Crystal & Symmetry & Method & Result \\
\hline
YZnInSe3 & Cmcm & r2SCAN+rVV10 & mean electron mass 0.66 m_e \\
PbThI$_{6}$ & P$\bar{3}$1c & r2SCAN shifted to the HSE06 gap + spin-orbit coupling & theoretical onset above band gap 0.19 eV; onset of direct absorption at 10 per μm 2.73 eV; direct absorption at 589 nm 0.00 per μm; efficiency of an ideal solar cell 0.5 μm thick by direct absorption 10.5 % \\
SrGe2P2 & R-3m & r2SCAN+rVV10 & shear modulus 47.3 GPa; Young's modulus 111 GPa; Poisson ratio 0.18; density 4.48 g/cm³; hydrostatic bulk modulus 56.3 GPa; universal anisotropy index 1.1 \\
RbSn3Cl7 & C2/m & r2SCAN+rVV10 shifted to the HSE06 gap & refractive index at long wavelengths 2.16; electronic permittivity 4.65; refractive index at 589 nm 2.28; birefringence at long wavelengths 0.136; birefringence at 589 nm 0.189; Abbe number 12 \\
monoclinic PbBa$_2$SbAs & P2$_1$/m & r2SCAN+rVV10 & band centre from the valence band top (filled shells, As 4p) -1.44 eV \\
LaPt9In2 & R-3m & r2SCAN meta-GGA & states at the Fermi level per eV per atom of its element (La 5d) 0.18; states at the Fermi level per eV per atom of its element (La 4f) 0.060; states at the Fermi level per eV per atom of its element (Pt 5d) 0.48; states at the Fermi level per eV per atom of its element (In 5s) 0.14; states at the Fermi level per eV per atom of its element (In 5p) 0.15 \\
BiSe$_{2}$ & C2/m & r2SCAN+rVV10 & volume 29 Å³/atom \\
MnCo & Pm$\bar{3}$m & r2SCAN meta-GGA & shear modulus 119 GPa; Young's modulus 300 GPa; Poisson ratio 0.26; density 8.25 g/cm³; hydrostatic bulk modulus 206 GPa; universal anisotropy index 0.28 \\
(NH$_{4}$)$_{2}$Mn$_{3}$(P$_{2}$O$_{7}$)$_{2}$·2H$_{2}$O & P2$_{1}$/c & r2SCAN+U+rVV10 & elastic constant (C11) 91.9 GPa; elastic constant (C12) 36.5 GPa; elastic constant (C13) 53.7 GPa; elastic constant (C22) 78.9 GPa; elastic constant (C23) 40.4 GPa; elastic constant (C33) 89.5 GPa \\
CaY$_{2}$Pd$_{3}$ & P4/mmm & r2SCAN meta-GGA & bulk modulus 75 GPa \\
CsTeF$_{5}$ & Pnma & r2SCAN meta-GGA & electron mass (along a) 0.89 m_e; electron mass (along b) 1.0 m_e; electron mass (along c) 1.4 m_e \\
CaAu$_{6}$Zn$_{3}$ & P1 & r2SCAN meta-GGA & reflectance (450 nm) 58 %; reflectance (550 nm) 70 %; reflectance (633 nm) 77 %; reflectance (650 nm) 78 % \\
Na2MnGeO4 & Pc & HSE06 hybrid DFT & theoretical least direct gap 3.37 eV \\
Sc$_{5}$Mg$_{4}$Zn$_{2}$ & Pbam & r2SCAN meta-GGA & nearest neighbours (Sc–Zn) 2.79 Å; nearest neighbours (Mg–Zn) 2.83 Å; nearest neighbours (Sc–Mg) 3.09 Å \\
LaNiAs$_{2}$ & I$\bar{4}$m2 & r2SCAN meta-GGA & elastic constant (C11) 171 GPa; elastic constant (C12) 73.6 GPa; elastic constant (C13) 62.2 GPa; elastic constant (C33) 157 GPa; elastic constant (C44) 66.6 GPa; elastic constant (C66) 69.3 GPa \\
CsLiZrSe$_{3}$ & P2$_{1}$/m & r2SCAN+rVV10 & field gradient Vzz (Cs) -7.20 ×10²¹ V/m²; field gradient's asymmetry (Cs) 0.85; quadrupole coupling size (Cs) 0.597 MHz; highest NQR line (Cs) 0.118 MHz; field gradient Vzz (Li) 0.02 ×10²¹ V/m²; field gradient's asymmetry (Li) 0.71 \\